DFT results

- CoV (Pm-3m), +1% uniaxial deformation along [110], cell otherwise fixed: PBEsol+SOC net magnetic moment μ 0.9 μB per atom
- Zr₂Pt₂Se₅Te₃ (P3m1), (0001) in-plane biaxial strain of -1.2%: r2SCAN+D3(BJ) DOS near EF (about ±0.4 eV) 0.265 states/eV per atom, total energy per atom referenced to zero strain 3.238 meV per atom, ⟨σ∥⟩ (tension positive) -1.749 GPa
- TaSSe, sheet, uniaxially strained by +2% along a shortest lattice vector: PET-OMat-S (machine-learned potential) (remark: without LO-TO splitting) highest phonon wavenumber at q = 0 (without LO–TO splitting) 354 1/cm
- Ba₂FePtO₆ (Fm-3m), biaxially strained by +1.6% in the (110) plane, cell otherwise fixed: DFT (r2SCAN) average nearest-neighbor distance 2.190 Å, min. O–1NN distance 2.023 Å, longest O bond length in the first coordination shell 2.062 Å
- GeHfO3 (Pm-3m), at 6 GPa: TASK (remark: doubtful) hole effective mass mh* harmonically averaged over directions 2.183 m₀
- B₅AlN₄P₂ (R3), (0001) in-plane biaxial strain of +1%: DFT (PBEsol) average volume per atom 9 Å³/atom
- Ba₂ZnF₆ (I4/mmm), (110) in-plane biaxial strain of -2%: DFT (PBEsol) (remark: doubtful) hole effective mass mh* harmonically averaged over directions 4.024 m₀
- PrVO3 (Pm-3m): v2-sregTM net magnetic moment μ 0.8 μB per atom
- ThSnTe₃ (P2₁/m): DFT (PBEsol) bulk modulus K 39 GPa
- MgVGaO₄ (Imma): DFT (r2SCAN) net magnetic moment μ 0.3 μB per atom
- Sn₃Ge₇Si₂ (Cm), (010) in-plane biaxial strain of +1%: GFN1-xTB (tight binding) total energy per atom referenced to zero strain 1.797 meV per atom, ⟨σ∥⟩ (tension positive) 1.007 GPa
- ScAl₃N₄ (Amm2), atomic ordering with Amm2 symmetry: DFT (r2SCAN) average volume per atom 11 Å³/atom
- Y₃NbO₇ (Cmcm), biaxially strained by +2.4% in the (001) plane, cell otherwise fixed: evGW0@r2SCAN calculated band gap 5.0 eV
- YHfPt₂ (P4/mmm): PET-OMAD-S (machine-learned potential) elastic tensor component C44 32.74 GPa, Hill-averaged Poisson ratio 0.363, longitudinal acoustic velocity (polycrystalline average) 3.648 km/s, shear sound speed (polycrystalline) 1.691 km/s, θD^el 211.1 K
- In4Al3P4Sb3 (R3m): hybrid DFT (HSE06) (remark: doubtful: it includes the strain energy of another functional's geometry) formation energy from the elements -0.3 eV atom⁻¹
- C₆H₅BrN₂ (P-1): HSE06+D3(BJ) (remark: doubtful: the cell isn't fully relaxed) calculated band gap 3.0 eV